Computed values

Within r2SCAN+rVV10, one H2 molecule in silicon-rich hydrogenated amorphous silicon nitride (SiN:H) with 13% H (modelled as Si52N56H16) (at one cell's lowest site, centred 2.18 Å from the nearest atom of the undisturbed glass, closest contact H to H 2.05 Å) (remark: not checked against measurements; the glass is a bond-switching model) is found to have an incorporation energy relative to the isolated gas species (negative if bound) of -0.10 eV and a vibrational zero-point contribution to the solution energy E_sol of 0.10 eV.
the aqueous conversion of [Hg(C2O4)2(H2O)2]²⁻ (distorted square pyramidal, singlet, ligand bound by 3 carboxyl O) to [Hg(C2O4)2]²⁻ (tetrahedral, singlet, ligand bound by 4 carboxyl O) (balanced by liquid water; ligand, in any protonation state: oxalate) was studied in r2SCAN-D4/SMD//B3LYP-D4 with no outer waters (remark: not checked against measurements), where its ΔG° at 25 °C equals -7.5 kJ mol⁻¹.
a shorted capacitor of wurtzite Al0.67Sc0.33N (0001) between Nb(111) electrodes (8 cation planes thick, ordered alloy with zigzag chains of the rarer cation, bcc Nb strained to fit the film, abrupt single-domain model, at the interface that the polarization points away from) was studied in r2SCAN+rVV10 (remark: not checked against measurements; the electrode is strained by up to 5.3%), where its 2D density of Sc(film)···Nb(electrode) close contacts equals 13.3 per nm², its length of the shortest contact between scandium in the film and niobium in the electrode equals 2.68 Å and its average contact length d_avg from scandium in the film to niobium in the electrode equals 3.39 Å.
An In atom (neighbours O at 2.11, 2.15, 2.18, 2.19, 2.20 and 2.30 Å; nearest metal In at 3.16 Å; 5.14 Å from the defect) at an O vacancy holding one H (charge 0; as H on metal; the missing O was bonded to 2 In and 1 Ga; nearest metals In at 2.1 Å, Ga at 2.2 Å, In at 2.4 Å, Zn at 3.8 Å and In at 3.9 Å) in amorphous In-Ga-Zn-O (In:Ga:Zn = 10:1:1) was studied in r²SCAN (remark: not checked against measurements; a learned potential made the glass; it may ionize in a larger cell; this method's Ga and In couplings were 30 to 70% too small in two measured radicals; the isotropic part lacks core polarization; this form is never the stable one in HSE06), where its a_iso(¹¹⁵In) equals 62.5 MHz, its ¹¹⁵In A-tensor principal value (smallest by absolute value) equals 61.2 MHz, its ¹¹⁵In A-tensor principal value (middle by absolute value) equals 61.8 MHz and its largest-magnitude principal value of the ¹¹⁵In hyperfine tensor equals 64.5 MHz.
Within HSE, Au on Hf's site in HfZrO4 (Pc) (polar orthorhombic phase, Hf and Zr in alternate (001) planes, charge 0, spin 1/2, about C1 symmetry, nucleus: O with 1 Au at 2.04 Å, 2 Zr at 2.20 to 2.31 Å and 1 Hf at 2.29 Å, 2.85 Å from the atom with the most spin) is found to have a site-projected net spin of p character (PAW sphere) of 0.022 electrons.
a Si dangling bond (backed by two Si and one O) near the interface of SiO2 on Si(001) under 1.5% biaxial compression (0.7 Å into the Si from interface 2, total charge 0, reaction: Si• + H2 → Si-H + H) was studied in r2SCAN+rVV10 + transition-state theory with a kT/h prefactor (remark: one path at one site in one model; the released atom ends up bonded, not free; the same calculation in HSE06 missed its lab check), where its log10 kf (kf in s⁻¹, ZPE-corrected) at 125 °C equals 9.6, its log10 kf (kf in s⁻¹, ZPE-corrected) at 400 °C equals 11.2, its common logarithm of the zero-point-corrected back-reaction rate in s⁻¹ at 125 °C equals 9.5 and its common logarithm of the zero-point-corrected back-reaction rate in s⁻¹ at 400 °C equals 11.1.
Within r2SCAN+rVV10, the reaction Si-O + CH3OH → Si-OCH3 + H-O of one molecule with one Si-O bond in organosilicate glass (SiCOH) with CH3/Si = 1 (Si₂₂C₂₂O₃₃H₆₆ model) (at one 1.63 Å bond picked as typical, with the attacked Si bonded to 3 O and 1 C, and the leaving O to 2 Si at an angle of 130° to the bond, before the molecule comes) (remark: the glass is a bond-switching model) is found to have a net Bader charge of the silicon atom under attack of 3.15 e and a QTAIM charge of the leaving O atom of -1.64 e.
Within HSE06 on r2SCAN geometries, an O atom (of a hydroxyl; neighbours Ga at 2.05 Å (which has 3 O), Zn at 2.08 Å (4 O), Ga at 2.15 Å (5 O); H at 0.967 Å; 0.97 Å from the defect) at interstitial H (charge -1; as a hydroxyl; nearest metals Ga at 2.5 Å, Ga at 2.6 Å, Zn at 2.6 Å, Zn at 2.9 Å and Zn at 3.4 Å) in amorphous ternary oxide containing gallium and zinc in a mole ratio of 1 to 1 (remark: such values missed their lab check; a learned potential made the glass; metals trap two of the electrons; includes a lasting rearrangement of the glass) is found to have a NQCC C_Q for ¹⁷O of -6.63 MHz and an EFG tensor asymmetry of 0.22.
Within ωB97M-V//ωB97X-D3(BJ), the gas-phase dissociative electron attachment e⁻ + NiH(iPr-amd) → Ni(iPr-amd)⁻ (rearranged) + H (iPr-amd: N,N'-diisopropylacetamidinato) (remark: not checked against measurements; spin-contaminated; lacks the spin-orbit correction) is found to have a thermodynamic threshold energy at 0 K of 2.18 eV.
Within ωB97M-V/SMD//B3LYP-D4, the first transition state in the aqueous cleavage of the Si-O bond of Si(CH3)(OH)2-OSiH3 (a cluster model of a low-k organosilicate) by acid hydrolysis with H3O⁺ (1 further explicit water, etchant at 1 mol/L, associative path; at this point: Si-O forms and H transfer) is found to have a Wiberg bond order (WBO) of the silicon–oxygen bond to the leaving group of 0.49, an IAO charge on the central Si atom of 1.81 e, an IAO charge q(O) of the leaving atom of -0.85 e and a Wiberg index for the partially formed Si-O bond of 0.20.
A Zn atom (bonded to 5 O; to 4 O without the defect; 2.91 Å from the defect) at an O vacancy (charge +2; the missing O was bonded to 4 Zn; nearest metals Zn at 1.7 Å, Zn at 2.4 Å, Zn at 2.7 Å, Zn at 2.9 Å and In at 3.1 Å) in amorphous ternary oxide containing indium and zinc in a mole ratio of 1 to 5 was studied in HSE06 on r2SCAN geometries (remark: such values missed their lab check; a learned potential made the glass; includes a lasting rearrangement of the glass), where its zinc-67 quadrupolar coupling C_Q equals 14.4 MHz.
Within GGA-PBEsol, the band of the symmetric C-H stretch of CH3 bonded to N (2 modes per cell) at the reacting site after the step SiMe3(NMe2) → SiMe3* + NMe2* on bare Au(111) (1.2 nm² cell) (remark: the real surface's full reconstruction is left out; the product may have lower forms) is found to have a mean length of the bonds involved in the stretch of 1.111 Å.